According to a dielectric-dependent hybrid+SOC, the β-(In0.125Ga0.875)2O3/β-Ga2O3 heterojunction on β-Al0.5In0.5GaO3(001) has a conduction band offset of β-Ga2O3 with respect to β-(In0.125Ga0.875)2O3 of 0.0896 eV, a theoretical bandgap of β-(In0.125Ga0.875)2O3 of 4.66 eV and a theoretical bandgap of β-Ga2O3 of 4.70 eV.
At the r2SCAN+rVV10 level, the Ir3Si4(100)/Ta2O5(100) interface (remark: this method failed a lab check: work of separation) shows a work of separation (WoS) of 1.52 J m⁻².
According to r2SCAN, Sc3TaN4 (Cmmm) has an E_f of -2.00 eV atom⁻¹.
According to r2SCAN+rVV10 with HSE06 band edges, SiC(110) [F-43m] on top of CaF2(110) has a valence band offset of SiC with respect to CaF2 of 5.16 eV and a conduction band offset of SiC with respect to CaF2 of -2.11 eV.
According to dielectric-dependent PBE0, Sc0.6Hf0.4O1.7/GaN (remark: a learned potential made the glass) has a theoretical gate dielectric bandgap of 6.10 eV.
According to r2SCAN+rVV10, P63/mmc Zr(10-10) on Fm-3m MgO(100), fit 2 (remark: this method failed a lab check: work of separation) has a work of separation (WoS) of 1.20 J m⁻².
According to r2SCAN+rVV10, the CuGaO2(01-12)/InP(100) interface has a work of separation (WoS) of 0.779 J m⁻², a d_min (film–substrate) of 2.18 Å and an interface dipole of 0.111 eV.
At the r2SCAN+rVV10 level, a bilayer with PtSTe on top of InSe shows an interlayer binding energy of 13.0 meV Å⁻², an interlayer spacing of 3.70 Å and an interface dipole of -0.0589 eV.
According to r2SCAN+rVV10, the NaCl(100)/Bi2OS2(001) interface has a work of separation (WoS) of 0.520 J m⁻², a d_min (film–substrate) of 2.91 Å and an interface dipole of -0.283 eV.
At the r2SCAN level, Zn3TeSe2 (Cc) shows a theoretical energy gap of 1.71 eV.
According to r2SCAN+rVV10, the V6Si5(011)/Ti2N(110) interface has a work of separation (WoS) of 4.30 J m⁻², a d_min (film–substrate) of 2.46 Å and a contact potential difference V_CPD of 1.11 eV.
According to r2SCAN+rVV10 with HSE06 band edges, a bilayer with BiClTe on top of BiOBr has a conduction band offset of BiClTe with respect to BiOBr of 0.413 eV.
According to r2SCAN+rVV10, the Li(110)/Fe(110) interface has a work of separation (WoS) of 2.21 J m⁻², a d_min (film–substrate) of 2.51 Å and a contact potential difference V_CPD of -1.77 eV.
At the r2SCAN+rVV10 level, the Ag(100)/MgGeO3(110) interface (remark: this method failed a lab check: work of separation) shows a work of separation (WoS) of 0.654 J m⁻².
At the r2SCAN+rVV10 level, the In(101)/ScB2(10-11) interface shows a work of separation (WoS) of 1.74 J m⁻², a d_min (film–substrate) of 2.35 Å and a contact potential difference V_CPD of 0.122 eV.
According to HSE06+SOC, the SiGe (75% Ge)/Si heterojunction on Si0.75Ge0.25(110) has a conduction band offset of Si with respect to Si0.25Ge0.75 of -0.284 eV, a valence band offset of Si0.25Ge0.75 with respect to Si of 0.689 eV, a theoretical bandgap of Si0.25Ge0.75 of 0.647 eV and a theoretical bandgap of Si of 1.05 eV.
At the r2SCAN+rVV10 with HSE06 band edges level, ScS(100)/Bi2SiO5(110) (remark: this method failed a lab check: a barrier's change between two metals on one substrate) shows a φ_Bn of 0.272 eV and a φ_Bp of 3.47 eV.
At the r2SCAN+rVV10 level, I4/mmm SrO2(001) on R-3m KYS2(0001) shows a work of separation (WoS) of 0.216 J m⁻², a d_min (film–substrate) of 2.61 Å and an interface dipole of 0.175 eV.
At the r2SCAN level, InZr2Sc (I4/mmm, No. 139) shows a density ρ of 6.31 g/cc, a signed distance to the hull of all other phases (positive above) of 30 meV/atom, a cohesive energy of 4.75 eV atom⁻¹ and an electronic density of states at the Fermi level N(E_F) of 0.74 per eV per atom.
At the r2SCAN+rVV10 level, the MoSe2(0001)/Bi2MoO6(100) interface shows a work of separation (WoS) of 0.347 J m⁻², a d_min (film–substrate) of 2.98 Å and an interface dipole of -0.375 eV.
According to r2SCAN+rVV10, a bilayer with MoTe2 on top of GeSe has an interlayer binding energy of 20.2 meV Å⁻², an interlayer spacing of 3.52 Å and an interface dipole of -0.0841 eV.
According to r2SCAN+rVV10, a film of Sb(0001) on orthorhombic perovskite-type NaTaO3(120) has an interfacial separation of 2.51 Å.
At the r2SCAN with HSE06 band edges level, a Pt/InAlAs2(110) Schottky junction (remark: this method failed a lab check: a barrier's change between two contacts on one III–V crystal; this method failed a lab check: a barrier's change between two nitrides or other such compounds on Si or Ge) shows a φ_Bn of 0.543 eV and a φ_Bp of 0.817 eV.
According to r2SCAN+rVV10, the triclinic HfZrO4(001) [baddeleyite (001)]/GeSb2Te4(0001) interface has a work of separation (WoS) of 0.346 J m⁻², a d_min (film–substrate) of 3.12 Å and an interface dipole of 0.249 eV.
According to r2SCAN+rVV10 with HSE06 band edges, ZrS2(0001) on top of CaO2(001) has a valence band offset of ZrS2 with respect to CaO2 of -0.406 eV and a conduction band offset of ZrS2 with respect to CaO2 of -3.85 eV.
According to HSE06 with r2SCAN's spin-orbit shift, a bilayer with MgBr2 on top of ZrNCl has a theoretical bandgap of ZrNCl of 2.88 eV and a theoretical bandgap of MgBr2 of 5.90 eV.
At the r2SCAN+rVV10 with HSE06 band edges level, Pb2ZrTiO6(110) [perovskite (100)] on top of tetragonal PbTiO3(100) shows a valence band offset of Pb2ZrTiO6 with respect to PbTiO3 of 0.0116 eV.
According to a fit to the RPA's screening (on r2SCAN's bands), In2Si2O7 (P21/c) has an inverse range of the dielectric screening of 1.42 Å⁻¹.
According to r2SCAN+rVV10 with HSE06 band edges, ScNbO4(010) on top of Ba2ZnSb2(010) has a valence band offset of ScNbO4 with respect to Ba2ZnSb2 of -4.40 eV and a conduction band offset of ScNbO4 with respect to Ba2ZnSb2 of 0.122 eV.
At the r2SCAN+rVV10 level, R-3m CdCN2(01-12) on P6322 BaAl2O4(10-10), fit 2 shows a work of separation (WoS) of 1.40 J m⁻², a d_min (film–substrate) of 1.85 Å and an interface dipole of -0.210 eV.
At the r2SCAN+rVV10 with HSE06 band edges level, hexagonal CdS(11-20) on top of monoclinic BiVO4(11-1) shows a valence band offset of CdS with respect to BiVO4 of 0.646 eV and a conduction band offset of CdS with respect to BiVO4 of -0.301 eV.
At the r2SCAN+rVV10 level, the Au(100)/Rb2Te(110) interface, coincidence cell 3 shows a d_min (film–substrate) of 2.85 Å and an interface dipole of 2.52 eV.